* α-Al2O3 [R-3c], v_Al, spin state with total moment 1 μB for defect charge -2 and 0 μB for defect charge -3: hybrid DFT (HSE06) mass-weighted displacement ΔQ between the charge states (-2/-3) 1.50 amu^½ Å, largest displacement of an atom between the charge states (-2/-3) 0.16 Å